| compound | symmetry | theory | remark | volume [Å³/atom] |
|---|---|---|---|---|
| CaHgSn | P63/mmc | SevenNet-0 (machine-learned potential) | doubtful: it relaxed to a cell whose proportions differ from the given one's by over 8% | 26.9 |
| Cr3Ru7 | No. 12 | DFT-PBEsol | - | 12.9 |